| Formula | Case | Functional | Remark | Result |
|---|---|---|---|---|
| elementary step WCl2* + H* → WCl* + HCl* on W(110) | - | rev-vdW-DF2 | this method puts whole depositions too far uphill | reaction energy with each species adsorbed separately 2.45 eV |
| the gas-phase dissociative electron attachment e⁻ + SnCl2(NH2) → SnCl2⁻ + NH2 | - | CCSD(T)//ωB97X-D3(BJ) | not checked against measurements | 0 K thermochemical threshold energy -0.34 eV |
| CHOH/Cu(111) adsorption system | - | rev-vdW-DF2 | - | Bader charge on the adsorbate (net) -0.17 e; work function change upon adsorption at one adsorbate per 0.9 nm² -0.11 eV; highest harmonic wavenumber of the adsorbate 3393 cm-1 |
| hydroxylated monoclinic ZrO2(-111), with 4.5 bridging OH per nm² | reaction Ru(tmm)(CO)3 → Ru(tmm)(CO)2* + CO (Ru(tmm)(CO)3 = tricarbonyl(trimethylenemethane)ruthenium) at a full inhibitor layer of bis(dimethylamino)dimethylsilane (bound by SiMe2(NMe2)2 + H* → SiC4H12N* + C2H7N; 2.3 per nm²), less one molecule per cell,, 1.33 nm² cell | rev-vdW-DF2//r2SCAN+rVV10 | not checked against measurements; an unconfirmed saddle | transition-state energy relative to the separated reactants 0.78 eV; activation barrier from the adsorbed state 1.57 eV; ΔETS = ETS(with inhibitor) − ETS(without inhibitor), best site on each surface -0.14 eV |
| an isolated pair of neutral Ti and Rb atoms | lowest electronic state found | scalar-relativistic r2SCAN | - | energy of the highest occupied orbital at an internuclear distance of 2 Å -2.95 eV; energy of the highest occupied orbital at an internuclear distance of 2.2 Å -2.90 eV; energy of the highest occupied orbital at an internuclear distance of 2.4 Å -2.89 eV; energy of the highest occupied orbital at an internuclear distance of 2.6 Å -2.84 eV; energy of the highest occupied orbital at an internuclear distance of 2.8 Å -2.63 eV |
| hexagonal gallium mononitride | (O_N–V_Ga) defect complex, charge 0, spin 1, about Cs symmetry, nucleus: N with 3 Ga at 1.92 to 1.93 Å, with the most spin, mean of 2 alike | HSE | the ground state is unsure | ¹⁴N HFC principal value Aii (lowest in magnitude) -0.79 MHz; ¹⁴N A-tensor eigenvalue of intermediate magnitude -0.93 MHz; largest-magnitude principal value of the ¹⁴N hyperfine tensor 56.2 MHz; core polarisation term of the ¹⁴N isotropic HFCC -19.4 MHz |
| gaseous TiF(OH)2 | name: fluorodihydroxotitanium | CCSD(T)//ωB97X-D3(BJ) | not checked against measurements | AIE 7.97 eV; vertical first electron affinity 0.30 eV |
| uncovered (110) face of molybdenum | O atom (bonded to C, and to Mo of the surface) of intact adsorbed RuCpEt(CO)2, adsorption density 0.89 nm⁻² | RPBE ΔSCF on r2SCAN+rVV10 geometries | its lab check passed, but had no case like this | Fermi-referenced O 1s XPS binding energy calibrated to a single measured peak 530.90 eV |
| perovskite-type SrTiO3 in which barium replaces 1 of the strontium atoms in 4 formula units | (110)-oriented Pm film, misfit strain um = +2%, pseudocubic lattice vectors ordered a ≤ b | GGA-PBEsol | the same calculation in r2SCAN+rVV10 missed its lab check; for one orientation of the dopants; the cell is polar, so this may be a frozen ferroelectric's response; r2SCAN+rVV10 missed a lab check of how strain shifts anatase's soft mode; omits the quantum motion that keeps real SrTiO3 non-polar | soft-mode frequency ωs in the a direction 87 cm-1; soft phonon frequency for polarization along b 87 cm-1; polar soft-mode frequency ωSM along c 87 cm-1; relative contribution of the soft mode to the lattice dielectric constant along a 0.13; relative weight of the soft mode in the phonon part of the permittivity (E ∥ b) 0.13; ratio of the soft-mode dielectric strength to the ionic permittivity along c 0.22 |
| the gas-phase dissociative ionization e⁻ + WBr5 → WBr4 + Br⁺ + 2 e⁻ | - | r2SCAN-D4//ωB97X-D3(BJ) | not checked against measurements | 0 K thermochemical threshold energy 14.00 eV |
| diamond cubic elemental silicon | Ti_Si center, neutral, defect concentration 1 × 10²⁰ cm⁻³ | r2SCAN + T-matrix and Boltzmann transport | this method missed its lab check | average phonon-defect scattering rate at 1 THz due to force-constant changes only 0.32 ns⁻¹; average phonon-defect scattering rate at 1.5 THz due to force-constant changes only 1.8 ns⁻¹; average phonon-defect scattering rate at 2 THz due to force-constant changes only 7.3 ns⁻¹; average phonon-defect scattering rate at 3 THz due to force-constant changes only 160 ns⁻¹; average phonon-defect scattering rate at 4 THz due to force-constant changes only 220 ns⁻¹; average phonon-defect scattering rate at 6 THz due to force-constant changes only 120 ns⁻¹ |
| lone silver (Ag) atom on free-standing monolayer h-BN with a six-atom vacancy (one ring) singly H-terminated at each of 6 rim atoms | - | RPBE on r2SCAN+rVV10 geometries | not checked against measurements | through-plane migration barrier across the sheet from the landing site 0.96 eV |